Calculated properties

Task: estimate the isotropic Eliashberg theory in r2SCAN result for HfTa2Nb5 (R-3m).
Answer: superconducting temperature by isotropic Eliashberg theory 12.7 K

Task: estimate the isotropic Eliashberg theory in r2SCAN result for VMo4GeB2 (I4/mcm).
Answer: superconducting temperature by isotropic Eliashberg theory 2.6 K

Q: What does isotropic Eliashberg theory in r2SCAN give for ScV2MoC3H (R3m)?
A: The superconducting temperature by isotropic Eliashberg theory is 18.6 K.

Task: estimate the isotropic Eliashberg theory in PBEsol result for ZrMoGe (Cmce).
Answer: superconducting temperature by isotropic Eliashberg theory 2.8 K

Q: What does isotropic Eliashberg theory in r2SCAN give for YSc2Se3 (P-3m1)?
A: The superconducting temperature by isotropic Eliashberg theory is 8.8 K.

Q: What does Eliashberg theory (on r2SCAN's linear response, with PBEsol's spin-orbit correction) give for Ta5NbSn2 (P-4m2) (spin-orbit: if heavy)?
A: The superconducting temperature by isotropic Eliashberg theory is 14.1 K, the superconducting temperature by anisotropic Eliashberg theory in r2SCAN, with any correction for spin-orbit coupling is 14.1 K, the electron-phonon coupling λ is 1.64, the logarithmic mean energy of the phonons that couple in r2SCAN, with any correction for spin-orbit coupling is 9.6 meV, the Sommerfeld coefficient γ in r2SCAN, with any correction for spin-orbit coupling is 56.40 mJ/(mol K²) and the London penetration depth without defects in r2SCAN, with any correction for spin-orbit coupling is 94 nm.

Task: estimate the isotropic Eliashberg theory in r2SCAN result for LaRhAs (I4_1md) (spin-orbit: if heavy).
Answer: superconducting temperature by isotropic Eliashberg theory 1.9 K

Task: estimate the isotropic Eliashberg theory in r2SCAN result for Ti2VC3 (Immm).
Answer: superconducting temperature by isotropic Eliashberg theory 4.0 K

Q: What does isotropic Eliashberg theory in PBEsol give for Y4Se3S (I4/mmm)?
A: The superconducting temperature by isotropic Eliashberg theory is 3.9 K.

Q: What does isotropic Eliashberg theory in r2SCAN give for Nb2CuZn5 (P4/mmm)?
A: The superconducting temperature by isotropic Eliashberg theory is 0.0 K.

Q: What does isotropic Eliashberg theory in r2SCAN give for Zr5Mo (C2/m) (spin-orbit: if heavy)?
A: The superconducting temperature by isotropic Eliashberg theory is 8.4 K.

Q: What does isotropic Eliashberg theory in r2SCAN give for V2Mo (P-3m1) (spin-orbit: if heavy)?
A: The superconducting temperature by isotropic Eliashberg theory is 3.1 K.